bare Ru(0001), reaction Hf(OtBu)4 → C16H35HfO4* + H* (by C-H scission; Hf(OtBu)4 = tetrakis(tert-butoxo)hafnium) at a full inhibitor layer of butanal (bound by butanal → C4H7O* + ½ H2; 3.8 per nm²), 1.57 nm² cell, gas at 10 Pa
functional: transition-state theory on r2SCAN+rVV10
remark: not checked against measurements; the inhibitors move aside, over an unknown barrier; with estimated vibrations
Arrhenius activation energy of the surface reaction starting from the adsorbed state at 250 °C: 1.63 eV
base-10 logarithm of the Arrhenius A factor for reaction from the adsorbed precursor state in s⁻¹ at 250 °C: 11.4
base-10 logarithm of the unimolecular rate constant from the adsorbed state in s⁻¹ at 250 °C: -4.3
decadic logarithm of the reverse reaction rate constant, k in s⁻¹, at 250 °C: 12.1
log10 of the probability of reaction per gas-surface collision at 250 °C: -15.6

non-crystalline SiO2 with 4.1 surface OH groups per square nanometer, reaction O-H* + Hf(NO3)4 → O-Hf(NO3)3* + HNO3 at a full inhibitor layer of acetic acid (bound by AcOH + OH* → C2H3O2* + H2O; 3.4 per nm²), less one molecule per cell,, 10 Pa gas pressure, 1.45 nm² cell
functional: transition-state theory on r2SCAN+rVV10
remark: not checked against measurements; one patch of a glass that a learned potential made; the slab has a lower form; with estimated vibrations
Arrhenius activation energy of the surface reaction starting from the adsorbed state at 250 °C: 0.85 eV
base-10 logarithm of the Arrhenius A factor for reaction from the adsorbed precursor state in s⁻¹ at 250 °C: 13.1
base-10 logarithm of the unimolecular rate constant from the adsorbed state in s⁻¹ at 250 °C: 4.9
decadic logarithm of the reverse reaction rate constant, k in s⁻¹, at 250 °C: 12.8
E_a for desorption of the gaseous product (Arrhenius, 250 °C): 0.57 eV
log10(A_des / s⁻¹) for the gaseous product at 250 °C: 18.0

clean W(110), reaction C5H7O2* + H2O → Hacac + OH* at a full inhibitor layer of acetylacetone (enol) (bound by Hacac → C5H7O2* + ½ H2; 2.7 per nm²), 10 Pa gas pressure, 1.48 nm² cell
functional: transition-state theory on r2SCAN+rVV10
remark: this method missed its lab check on layers' densities and losses
Arrhenius activation energy of the surface reaction starting from the adsorbed state at 250 °C: 0.48 eV
base-10 logarithm of the Arrhenius A factor for reaction from the adsorbed precursor state in s⁻¹ at 250 °C: 12.9
base-10 logarithm of the unimolecular rate constant from the adsorbed state in s⁻¹ at 250 °C: 8.3
decadic logarithm of the reverse reaction rate constant, k in s⁻¹, at 250 °C: 12.5
E_a for desorption of the gaseous product (Arrhenius, 250 °C): 2.34 eV
log10(A_des / s⁻¹) for the gaseous product at 250 °C: 20.7

amorphous Al2O3 with 7.2 OH per nm², reaction O-H* + Mo(PhEt)2 → O-Mo(PhEt)(PhEt·H)* (Mo(PhEt)2 = bis(ethylbenzene)molybdenum) at a full inhibitor layer of bis(dimethylamino)dimethylsilane (bound by SiMe2(NMe2)2 + H* → SiC4H12N* + C2H7N; 1.8 per nm²), less one molecule per cell,, 1.11 nm² cell, gas at 10 Pa
functional: transition-state theory on optB88-vdW//r2SCAN+rVV10
remark: not checked against measurements; an unconfirmed saddle; crowded by its periodic images; one patch of a glass that a learned potential made; the slab has a lower form; with estimated vibrations
Arrhenius activation energy of the surface reaction starting from the adsorbed state at 250 °C: 1.53 eV
base-10 logarithm of the unimolecular rate constant from the adsorbed state in s⁻¹ at 250 °C: -2.5
log10 of the gross forward rate per site in s⁻¹ at 250 °C, not corrected for the reverse reaction: -2.7